formula, space group, system, theory, remark, result
Mg₂CdS₂Se (0 1 0), Cmc2₁, d_slab = 3.6 Å, LDA, -, electron affinity (EA) 3.54 eV
scandium selenide Sc₂Se, Pnma, "(1 0 0) surface plane, d_slab = 14.4 Å", HSE12, -, calculated bandgap energy 0.00 eV
Hf3VC4, Pm-3m, "neutral V vacancy, 32-atom cell, from the pure elements", r2SCAN+SOC, doubtful: it includes the strain energy of another functional's geometry, E_f 5.15 eV
CuGa2Te4, I-42m, "neutral Cu vacancy, 35-atom cell, from the pure elements", N12, doubtful: it includes the strain energy of another functional's geometry, E_f 0.36 eV
intermetallic MnRuNiAl, F4̄3m, -, TASK, -, mean density of states in a window of roughly ±0.4 eV centred on E_F 0.537 states/eV per atom; spin polarisation near the Fermi level 54.91 %; maximum site-projected spin moment 3.829 μ_B
Sr2ScSbO6, C2/m, "Bi substituting for Sb, 1 in 4", WC, doubtful: it includes the strain energy of another functional's geometry, energy of substitution 2.66 eV
BaGaP2O8, C2/m, "neutral Ga interstitial, 36-atom cell, from the pure elements", PBEsol, -, E_f -5.63 eV
Ta5Pt, Cmmm, "(010) surface, 20.2 Å film", r²SCAN, -, mean nearest-neighbor separation 2.777 Å; slab thickness d between the centres of the outermost atoms 17.95 Å; minimum atomic pair distance r_min 2.741 Å
intermetallic AgSn₄, P4/nbm, -, SOGGA, doubtful, mean density of states in a window of roughly ±0.2 eV centred on E_F 0.408 states/eV per atom
Sn₂Si₄CGe₅, R3, -, PBEsol, -, mean density of states in a window of roughly ±0.4 eV centred on E_F 0.170 states/eV per atom; polycrystalline shear modulus in the Voigt-Reuss-Hill approximation 42.05 GPa; Young's modulus E in the Hill approximation 106.5 GPa; stiffness matrix element C11 127.8 GPa; stiffness matrix element C12 48.86 GPa; stiffness matrix element C13 39.99 GPa
intermetallic Sc₃RuAl₃Sn₂ (101̄0), P6̄2m, d_slab = 6.0 Å, r²SCAN, -, mean nearest-neighbor separation 2.685 Å; slab thickness d between the centres of the outermost atoms 4.510 Å; minimum atomic pair distance r_min 2.583 Å
intermetallic MgScNi, Cmcm, -, PBEsol, -, θ_D from elastic constants 337.1 K
HfNbSn2S8, P3m1, "Bi substituting for Sn (site 2 of 2), 1 in 6", PET-OMat-S (machine-learned potential), doubtful: it includes the strain energy of another functional's geometry, energy of substitution 1.36 eV
MgSc4Al5, P4/mmm, -, PET-OMat-S (machine-learned potential), -, formation energy per atom -0.35 eV/atom
scandium zirconium phosphide ScZrP₂, R3̄m, -, HSE06, -, calculated bandgap energy 0.00 eV
Rh, -, "Pb_Rh, site fraction 1/27", AM05, -, mean density of states in a window of roughly ±0.4 eV centred on E_F 1.476 states/eV per atom
Ag2AsS3, Imm2, "(010) surface, 22.8 Å film", r²SCAN, -, work function Φ 5.64 eV
ordered MoVS₀.₅Te₃.₅, P3m1, "Cr_V (6-fold site), site fraction 1/6", PET-OMat-S (machine-learned potential), doubtful: it includes the strain energy of another functional's geometry, energy of substitution 0.46 eV
vanadium chromium gallium selenide V₂Cr₂GaSe₈, Imm2, "(1 1 0) surface plane, d_slab = 5.0 Å", HSEsol, doubtful: this k-mesh is coarse for a metal, ionization potential (IP) 6.03 eV
neptunium boride NpB₂, P6/mmm, "neutral Hᵢ, supercell size: 24 atoms, chemical potential limit: B-rich", PBEsol, -, E_f 0.53 eV
Sr2CuWO6, I4/m, "(100) surface, 10.7 Å film", HSE06, -, ionization potential (IP) 6.42 eV
ordered Sr₀.₅Ca₀.₅InAlTe₀.₅Se₃.₅, P1, -, PET-MAD-S 1.6+D3(BJ) (machine-learned potential), -, compression modulus 34 GPa
Hf₂SnS₄Se₂, Cm, "two-dimensional (2D) nanosheet, 1 ML", rev-vdW-DF2, -, directionally averaged hole effective mass (harmonic mean) 0.323 mₑ
Pb₃Sn₂S₃Se₂ (1 1 0), I4mm, d_slab = 11.8 Å, optPBE-vdW, -, ionization potential (IP) 4.57 eV